According to r2SCAN, rhombohedral VAlC₂ (R3̄m) (on the lattice of AlNbC2) has a density of electronic states g(E) within roughly 0.2 eV on either side of the Fermi level of 0.251 states/eV per atom, a Fermi velocity averaged over the Fermi surface of 4.782 10⁵ m/s, an isotropically averaged Drude plasma energy of 3.972 eV, a basal-plane Drude plasma energy ħω_p of 3.977 eV, a c-axis Drude plasma frequency of 3.960 eV and a (ρλ)_avg over directions of 16.61 10⁻¹⁶ Ω m².
According to PBEsol, cubic titanium(II) hydride has a density of electronic states g(E) within roughly 0.2 eV on either side of the Fermi level of 0.562 states/eV per atom, a Fermi velocity averaged over the Fermi surface of 1.948 10⁵ m/s, an isotropically averaged Drude plasma energy of 2.942 eV and a (ρλ)_avg over directions of 10.73 10⁻¹⁶ Ω m².
According to revPBE, orthorhombic MoNb (Cmme) has a density of electronic states g(E) within roughly 0.2 eV on either side of the Fermi level of 0.639 states/eV per atom and a Fermi velocity averaged over the Fermi surface of 6.538 10⁵ m/s.
According to LDA, Heusler SnPd₂Ti has a density of electronic states g(E) within roughly 0.2 eV on either side of the Fermi level of 0.617 states/eV per atom and a Fermi velocity averaged over the Fermi surface of 3.399 10⁵ m/s.
At the LDA level, perovskite AlTi₃C (-0.75% biaxial strain in the (001) plane) shows a density of electronic states g(E) within roughly 0.2 eV on either side of the Fermi level of 0.595 states/eV per atom.
According to PBE, hexagonal W₂BSi (P6̄m2) has a density of electronic states g(E) within roughly 0.2 eV on either side of the Fermi level of 0.621 states/eV per atom and a Fermi velocity averaged over the Fermi surface of 3.602 10⁵ m/s.
According to SCAN, CaGe2 (I4/mmm) has a density of electronic states g(E) within roughly 0.2 eV on either side of the Fermi level of 0.465 states/eV per atom and a Fermi velocity averaged over the Fermi surface of 5.941 10⁵ m/s.
According to vdW-DF-cx, B2 cobalt monoaluminide (Pm3̄m) (at 15 GPa) has a density of electronic states g(E) within roughly 0.2 eV on either side of the Fermi level of 0.366 states/eV per atom, a Fermi velocity averaged over the Fermi surface of 3.491 10⁵ m/s, an isotropically averaged Drude plasma energy of 4.208 eV and a (ρλ)_avg over directions of 16.43 10⁻¹⁶ Ω m².
At the PBE level, omega-titanium (-0.5% biaxial strain in the (0001) plane) shows a density of electronic states g(E) within roughly 0.2 eV on either side of the Fermi level of 0.964 states/eV per atom and a Fermi velocity averaged over the Fermi surface of 2.414 10⁵ m/s.
According to SCAN, WTiC2 (P-4m2) has a density of electronic states g(E) within roughly 0.2 eV on either side of the Fermi level of 0.393 states/eV per atom and a Fermi velocity averaged over the Fermi surface of 5.236 10⁵ m/s.
At the r2SCAN level, InBSbP (P3m1) shows a density of electronic states g(E) within roughly 0.2 eV on either side of the Fermi level of 0.297 states/eV per atom and a Fermi velocity averaged over the Fermi surface of 7.722 10⁵ m/s.
According to PBEsol, tetragonal TaTiGe₂ (P4mm) (on the lattice of TiMoGe2) has a density of electronic states g(E) within roughly 0.2 eV on either side of the Fermi level of 0.533 states/eV per atom, a Fermi velocity averaged over the Fermi surface of 5.634 10⁵ m/s, an isotropically averaged Drude plasma energy of 5.724 eV, a basal-plane Drude plasma energy ħω_p of 6.415 eV, a c-axis Drude plasma frequency of 3.998 eV and a (ρλ)_avg over directions of 9.389 10⁻¹⁶ Ω m².